First-principles data

formula & space group & system & functional & density of states N(E) averaged over approximately E_F ± 0.2 eV [states/eV per atom] & spin polarization around the Fermi energy [%] & maximum local spin moment [μ_B] \\
\hline
(101̄0) NiPd surface & R3̄m & d_slab = 3.8 Å & DFT-LDA & 1.900 & -72.13 & 0.927 \\